Simulation summary

YGe$_{2}$NbO$_{6}$ (Amm2, #38) by r2SCAN+D3(BJ)-ATM → electron band mass 0.67 m₀
silica (Cc, #9), O-site Br (site 2 of 4), on 1 of 24 sublattice sites by AM05 → theoretical largest gap near E$_{F}$ 3.403 eV, theoretical HOMO-LUMO gap 0.951 eV; vs measured: undoped SiO2 (amorphous, fused silica): band gap 9.0 eV (298 K)
(100)-oriented LaPdCuSn$_{2}$ surface (P4/nmm, #129), 9.0-Å-thick slab by HISS → work function φ 4.3 eV
Hf2TiSnTe5S3 (Pm) by r2SCAN+D3(BJ) → average nearest-neighbor distance around S (CN = 3) 2.522 Å, average nearest-neighbor distance around Te (CN = 3) 2.877 Å
Ba$_{2}$Rh$_{3}$PdSb$_{4}$ (P$\bar{4}$m2, #115), neutral Sb-on-Rh antisite defect (5-fold site), 30 atoms per supercell by r²SCAN → density of states N(E) averaged over approximately E$_{F}$ ± 0.4 eV 0.542 states/eV per atom
Ba$_{2}$CaB$_{2}$Se$_{3}$S$_{3}$ (P1, #1) by r2SCAN-L (remark: doubtful: it includes the strain energy of another functional's geometry) → formation energy -1.4 eV per atom
SrNi$_{4}$O$_{8}$ (R$\bar{3}$m, #166) by BEEF-vdW → density of states N(E) averaged over approximately E$_{F}$ ± 0.4 eV 0.616 states/eV per atom, spin polarization near E$_{F}$ 49.99 %, highest spin moment of any atom 1.023 μB
Co$_{3}$Al (I4/mmm, #139) by PBEsol → total magnetic moment per atom 1.0 μ_B/atom
(10$\bar{1}$0)-oriented LaIrSn surface (P$\bar{6}$2m, #189), 19.3-Å-thick slab by optB86b-vdW → density of states N(E) averaged over approximately E$_{F}$ ± 0.2 eV 0.724 states/eV per atom
Mn$_{2}$Fe (C2/m, #12) by PBEsol → density of states N(E) averaged over approximately E$_{F}$ ± 0.2 eV 1.130 states/eV per atom
ordered Si$_{1.5}$Ge$_{0.5}$C (C222, #21), neutral missing C atom (site 2 of 3), 24-atom cell, μ$_{i}$ = μ$_{i}$(pure element) by PBEsol → defect formation energy 0.4 eV
ordered W$_{0.6}$Mo$_{0.4}$S$_{2}$ (Cm, #8), two-dimensional (2D) nanosheet, 2-layer by r2SCAN+D3(BJ) (remark: doubtful) → EA 4.2 eV
Ti$_{2}$VAu (P4$_{2}$/mmc, #131), Ti-site Mn, on 1 of 16 sublattice sites by HSE06 (remark: doubtful: it includes the strain energy of another functional's geometry) → substitution energy E$_{sub}$ -2.1 eV
(100)-oriented AuSn surface (Pnma, #62), 8.7-Å-thick slab by PBEsol → theoretical energy gap 0.0 eV; vs measured: bulk AuSn (B8_1, P63/mmc): band gap 0 eV (a metal, no gap)
VCrB$_{2}$ (Amm2, #38), vanadium-site Ti, on 1 of 7 sublattice sites by rev-vdW-DF2 → density of states N(E) averaged over approximately E$_{F}$ ± 0.4 eV 0.521 states/eV per atom
MnAlF$_{5}$ (Cmcm, #63), Al-site Si, on 1 of 6 sublattice sites by r2SCAN+rVV10 (remark: doubtful: the moment doesn't fit the electron count, so bands are partly filled on this k-mesh) → net magnetic moment of the simulation cell (spin only) 29.11 μB, highest spin moment of any atom 4.254 μB
InAl8 (I4/mmm), neutral In-on-Al antisite (next to 10 Al and 2 In), 27-atom cell, Al-rich by HSE06 (remark: doubtful: it includes the strain energy of another functional's geometry) → defect formation energy 0.0 eV
(001)-oriented MgTaGe surface (P4/nmm, #129), 14.0-Å-thick slab by r²SCAN → density of states N(E) averaged over approximately E$_{F}$ ± 0.2 eV 0.540 states/eV per atom
(10$\bar{1}$0)-oriented GdAuSn surface (P6$_{3}$mc, #186), 12.1-Å-thick slab by r²SCAN → theoretical energy gap 0.0 eV
A15 niobium-tin (Pm$\bar{3}$n, #223), Sn-site Ge, on 1 of 8 sublattice sites by PBEsol → density of states N(E) averaged over approximately E$_{F}$ ± 0.4 eV 1.125 states/eV per atom
(100)-oriented TiTa$_{2}$W$_{2}$Mo$_{4}$ surface (C2/m, #12), 19.2-Å-thick slab by r2SCAN+SOC → work function φ 4.3 eV
ordered AlAs$_{0.25}$Sb$_{0.75}$ (I$\bar{4}$2m, #121), neutral missing Al atom (site 2 of 2), 32-atom cell, μ$_{i}$ = μ$_{i}$(pure element) by HSE06 (remark: doubtful: it includes the strain energy of another functional's geometry) → defect formation energy 3.6 eV
TaIr (Pmma, #51), Ta-site Hf (site 1 of 2), on 1 of 12 sublattice sites by r²SCAN → substitution energy E$_{sub}$ -0.3 eV
(010)-oriented CaIrGaSn surface (Cmc2$_{1}$, #36), 10.5-Å-thick slab by r²SCAN → work function φ 2.9 eV